DFT results

organosilicate glass (SiCOH) with CH2 as a quarter of its bridges (modelled as Si32C16O48H32), reaction Si-O + HF → Si-F + H-O of one molecule with one Si-O bond, at one 1.63 Å bond picked as typical, with the attacked Si bonded to 4 O, and the leaving O to 2 Si at an angle of 128° to the bond, with the molecule beside it, before it reacts by r2SCAN+rVV10 (remark: the glass is a bond-switching model) -> Bader effective charge of the Si being attacked 3.26 e, net atomic charge of the leaving O from Bader analysis -1.63 e, Bader charge on the F atom of the molecule -0.79 e, Bader charge on the transferred H atom 0.75 e
hydrogenated amorphous silicon carbonitride (SiCN:H) with 39% H (modelled as Si36N22C28H54), reaction Si-CH3 + NH3 → Si-NH2 + CH4 of one molecule with one Si-CH3 bond, at one 1.87 Å bond picked as typical, with the attacked Si bonded to 2 N and 2 C, and the leaving C to 3 H and 1 Si at angles of 107°, 111° and 115° to the bond, at the transition state by r2SCAN+rVV10 (remark: the glass is a bond-switching model) -> Bader effective charge of the Si being attacked 2.88 e, net atomic charge of the leaving C from Bader analysis -0.39 e, Bader charge on the N atom of the molecule -1.56 e, Bader charge on the transferred H atom 0.53 e
OSG (SiCOH) with one methyl group per Si atom (modeled as Si22C22O33H66), reaction Si-CH3 + H2 → Si-H + CH4 of one molecule with one Si-CH3 bond, at one 1.86 Å bond picked for a low transition state, with the attacked Si bonded to 2 O and 2 C, and the leaving C to 3 H and 1 Si at angles of 110°, 111° and 112° to the bond, at the transition state by r2SCAN+rVV10 (remark: the glass is a bond-switching model; other bonds change too) -> Bader effective charge of the Si being attacked 3.06 e, net atomic charge of the leaving C from Bader analysis -0.50 e, Bader charge on the attacking H atom of the molecule -0.52 e, Bader charge on the transferred H atom 0.10 e
hydrogenated amorphous silicon carbide (SiC:H) with 42% H (modelled as Si40C44H60), reaction Si-CH3 + NH3 → Si-NH2 + CH4 of one molecule with one Si-CH3 bond, at one 1.87 Å bond picked for a low transition state, with the attacked Si bonded to 1 H and 3 C, and the leaving C to 3 H and 1 Si at angles of 107°, 112° and 114° to the bond, before the molecule comes by r2SCAN+rVV10 (remark: the glass is a bond-switching model) -> Bader effective charge of the Si being attacked 2.70 e, net atomic charge of the leaving C from Bader analysis -0.74 e
H12Si108 model of a-Si:H with 10% H, reaction Si-Si + H2O → Si-OH + H-Si of one molecule with one Si-Si bond, at one 2.43 Å bond picked for a low transition state and for a low product, with the attacked Si bonded to 4 Si, and the leaving Si to 4 Si at angles of 62°, 91° and 119° to the bond, at the transition state by r2SCAN+rVV10 (remark: a learned potential made the glass; the highest of 2 saddles) -> Bader effective charge of the Si being attacked 0.24 e, net atomic charge of the leaving Si from Bader analysis -0.28 e, Bader charge on the O atom of the molecule -1.42 e, Bader charge on the transferred H atom 0.61 e
fluorosilicate glass (SiOF) with 7% F (modelled as Si36F8O68), reaction Si-O + HCl → Si-Cl + H-O of one molecule with one Si-O bond, at one 1.6 Å bond picked as typical, with the attacked Si bonded to 3 O and 1 F, and the leaving O to 2 Si at an angle of 136° to the bond, before the molecule comes by r2SCAN+rVV10 (remark: the glass is a bond-switching model) -> Bader effective charge of the Si being attacked 3.27 e, net atomic charge of the leaving O from Bader analysis -1.63 e
a-SiO2, reaction Si-O + HF → Si-F + H-O of one molecule with one Si-O bond, at one 1.63 Å bond picked as typical, with the attacked Si bonded to 4 O, and the leaving O to 2 Si at an angle of 126° to the bond, in the product by r2SCAN+rVV10 (remark: a learned potential made the glass) -> Bader effective charge of the Si being attacked 3.27 e, net atomic charge of the leaving O from Bader analysis -1.47 e, Bader charge on the F atom of the molecule -0.86 e, Bader charge on the transferred H atom 0.68 e
a-Si2N2O, reaction Si-O + NH3 → Si-NH2 + H-O of one molecule with one Si-O bond, at one 1.64 Å bond picked as typical, with the attacked Si bonded to 1 O and 3 N, and the leaving O to 2 Si at an angle of 114° to the bond, at the transition state by r2SCAN+rVV10 (remark: a learned potential made the glass; the attacked bond doesn't fully break) -> Bader effective charge of the Si being attacked 3.09 e, net atomic charge of the leaving O from Bader analysis -1.53 e, Bader charge on the N atom of the molecule -1.56 e, Bader charge on the transferred H atom 0.66 e